Simulation summary

| Crystal | Space group | System | Functional | Remark | Result |
|---|---|---|---|---|---|
| gas-phase dissociative electron attachment e⁻ + ZrMeCl2 → ZrMeCl⁻ + Cl | - | - | CCSD(T)//ωB97X-D3(BJ) | not checked against measurements | thermochemical threshold energy at 0 K 4.21 eV |
| melt-quenched amorphous InGaZnO<sub>4</sub> (quench rate 3 K/ps) | - | O atom (bonded to 4 In at 2.11 to 2.20 Å), defect-free, melt-quenched sample 4 | r2SCAN with semicore states | such values missed their lab check; a learned potential made the glass | quadrupole coupling C_Q of ¹⁷O -1.40 MHz |
| a 5-layer stack of MoS2 in AbA BcB CaC AbA CaC stacking | - | sites lettered from the bottom, anions in capitals | LDA | not checked against measurements; the LDA lacks long-range dispersion | interlayer binding energy (per interface) 12.60 meV/Å² |
| W at the Σ3 (112)[1-10] symmetric tilt grain boundary (coherent twin) in bcc Mo | - | solute in place of Mo, solute density per area 2.74 nm⁻² | LAK + Landauer transport | the same calculation in r2SCAN missed its lab check on pure metals' clean boundaries; the solute hardly binds there; the solute's site lies off the boundary plane; may not be converged | specific resistance added to the clean boundary's 0.016 fΩ m²; specific resistance 0.693 fΩ m²; mean electron reflection probability 44.4 %; Landauer conductance per area 0.6410 ×10¹⁵ S/m² |
| gas-phase reaction Ta(NtBu)(NEt2)3 + SiH4 → Ta(NtBu)H(NEt2)2 + SiH3(NEt2) | - | - | ωB97M-V//PBE0-D3(BJ) | not checked against measurements | reaction enthalpy at 298 K 49.7 kJ/mol; Gibbs energy of reaction at 298 K and 1 bar 35 kJ/mol; Gibbs energy of reaction at 500 K and 1 bar 23 kJ/mol; Gibbs energy of reaction at 700 K and 1 bar 11 kJ/mol |
| gas-phase dissociation SiCpCl → SiCl + Cp | - | - | CCSD(T)//ωB97X-D3(BJ) | not checked against measurements | bond dissociation energy at 0 K 3.16 eV |
| monoclinic HfO2 | P21/c | vacancy of Hf, net spin 0 μB at charge -2 and 1 μB at charge -3, in a metastable form at charge -2 | DD-r2SCAN | one charge is never the lowest (negative U); a lower electronic state was found; such values missed their lab check | relaxation energy (charge -2, from the geometry of charge -3) 2.40 eV; relaxation energy (charge -3, from the geometry of charge -2) 4.72 eV |
| clean Si-Co-Si trilayer-terminated CoSi<sub>2</sub>(111) | - | C atom (bonded to O and 2 C, and to Co of the surface) of intact adsorbed acetylacetone (enol), 0.91 nm⁻² coverage | r2SCAN ΔSCF on r2SCAN+rVV10 geometries | its lab check passed, but had no case like this | core-level C 1s binding energy (from the Fermi level, calibrated to one measured line) 285.30 eV |